Calculated properties

tetragonal Li4In2SbAs (No. 123) ((1+1) SL) was studied in MS2 (remark: doubtful), where its density of electronic states g(E) within roughly 0.4 eV on either side of the Fermi level equals 0.274 states/eV per atom.
Within DFT-r2SCAN, orthorhombic intermetallic BaSrPt2Al2 (No. 25) ((2+2) SL) is found to have a density of electronic states g(E) within roughly 0.4 eV on either side of the Fermi level of 0.615 states/eV per atom.
tetragonal intermetallic YAuZn (No. 107) was studied in DFT-PBEsol (remark: doubtful), where its density of electronic states g(E) within roughly 0.4 eV on either side of the Fermi level equals 0.477 states/eV per atom.
orthorhombic intermetallic CoRhNi2Cu2 (No. 25) ((1+1) SL) was studied in DFT (LDA), where its density of electronic states g(E) within roughly 0.4 eV on either side of the Fermi level equals 1.264 states/eV per atom, its degree of spin polarisation around E_F equals -44.64 % and its maximum site-projected spin moment equals 1.641 Bohr magnetons.
hexagonal Ta3CN2 (No. 187) was studied in DFT-PBEsol, where its density of electronic states g(E) within roughly 0.4 eV on either side of the Fermi level equals 0.381 states/eV per atom.
AlVS4 (P2/m) was studied in DFT (LDA), where its density of electronic states g(E) within roughly 0.4 eV on either side of the Fermi level equals 0.440 states/eV per atom.
monoclinic silver (No. 12) was studied in DFT-PBEsol, where its density of electronic states g(E) within roughly 0.4 eV on either side of the Fermi level equals 0.262 states/eV per atom.
Sb3AlP4 (Pmm2) was studied in DFT (LDA), where its density of electronic states g(E) within roughly 0.4 eV on either side of the Fermi level equals 0.223 states/eV per atom.